First-principles data

Q: What does r²SCAN+rVV10 give for a stack of MoS2, WS2 and MoS2 (bottom to top) in AbA BcB CaC stacking (sites lettered from the bottom, anions in capitals, strained to a common lattice) (remark: not checked against measurements)?
A: The CBM weight on layer 2 from the bottom is 0.00 % and the CBM weight on layer 3 from the bottom is 0.00 %.